Simulation summary

We ran r2SCAN meta-GGA on Al3ZnLa (I-4m2, No. 119) and found that its bulk modulus K is 74 GPa.
We ran r2SCAN+U+rVV10 on FeKCl4 (Pnna, No. 52) and found that its bulk modulus K is 14 GPa.
When Sn2Pd3Ni3 (Pmmm, No. 47) is calculated with r2SCAN meta-GGA, the bulk modulus K is 174 GPa.
We ran r2SCAN meta-GGA on eta-carbide Ni3W3C and found that its bulk modulus K is 308 GPa.
We ran r2SCAN meta-GGA on IrRu5 (P-62m, No. 189) and found that its bulk modulus K is 348 GPa.
We ran r2SCAN meta-GGA on AuCuPdSc (I-4m2, No. 119) and found that its bulk modulus K is 145 GPa.
We ran r2SCAN+rVV10 on Sr3Si2P4 (C2/c, No. 15) and found that its bulk modulus K is 54 GPa.
We ran r2SCAN meta-GGA on Al3Mn4V (P4/mmm, No. 123) and found that its bulk modulus K is 93 GPa.
As measured, FeS (troilite, P-62c) has a bulk modulus of 82 GPa (single crystal, diamond-anvil XRD). When FeS (Cmme, No. 67) is calculated with r2SCAN+rVV10, the bulk modulus K is 33 GPa.
When cubic double perovskite GaSr2SbO6 is calculated with r2SCAN meta-GGA, the bulk modulus K is 171 GPa.
We ran r2SCAN meta-GGA on Pb2CdTeO6 (C2/c) and found that its bulk modulus K is 113 GPa.
We ran r2SCAN+rVV10 on BaPdBi (P-6m2) and found that its bulk modulus K is 51 GPa.
When CoFeB2 (P2_1/m, No. 11) is calculated with r2SCAN meta-GGA, the bulk modulus K is 271 GPa.
When Ni3GaTe2 (P63/mmc) is calculated with r2SCAN+rVV10, the bulk modulus K is 57 GPa.
We ran r2SCAN+rVV10 on C2H6N8O3Pb (P2_1/c, No. 14) and found that its bulk modulus K is 32 GPa.
We ran r2SCAN meta-GGA on RhPdAl2 (P4/mmm) and found that its bulk modulus K is 189 GPa.